Computed values

r2SCAN shifted to the HSE06 gap run on Ba2ZrTiN4 (P4mm) finished: theoretical onset above band gap = 0.00 eV, onset of direct absorption at 10 per μm = 2.99 eV, direct absorption at 589 nm = 4.7 per μm, efficiency of an ideal solar cell 0.5 μm thick by direct absorption = 24.1 %
r2SCAN+rVV10 shifted to the HSE06 gap run on LiCu5Br12 (C2/m) finished: theoretical onset above band gap = 0.05 eV, onset of direct absorption at 10 per μm = 0.62 eV, direct absorption at 589 nm = 20 per μm, efficiency of an ideal solar cell 0.5 μm thick by direct absorption = 16.6 %
r2SCAN shifted to the HSE06 gap run on Ag5MgSbO6 (P-31c) finished: theoretical onset above band gap = 1.06 eV, onset of direct absorption at 10 per μm = 2.47 eV, direct absorption at 589 nm = 0.65 per μm, efficiency of an ideal solar cell 0.5 μm thick by direct absorption = 9.8 %
r2SCAN+U shifted to the HSE06 gap run on Ca3Y9Al18CrSiO48 (P1) finished: theoretical onset above band gap = 0.03 eV, onset of direct absorption at 10 per μm = 7.06 eV, direct absorption at 589 nm = 4.0 per μm, efficiency of an ideal solar cell 0.5 μm thick by direct absorption = 24.4 %